Simulation summary

SiO₂(101) (α-cristobalite, 4.9 single silanols/nm²), band of the bend of OH bonded to Si (mixed with the Si-O stretch of OH bonded to Si; motion of the slab's own bonds; the lower in wavenumber of 2 such; 2 modes per cell) at the reacting site after the step Hf-O-H* + HfCl4 → Hf-O-HfCl3* + HCl (earlier: HfCl4 binds at O-H and loses Cl as HCl, then H2O replaces the grafted group's Cl with OH, releasing HCl (three times)), slab model with a cell area of 1.6 nm² by DFT-PBEsol (remark: not checked against measurements; the product may have lower forms) => infrared intensity per cell for polarization perpendicular to the surface 45 km/mol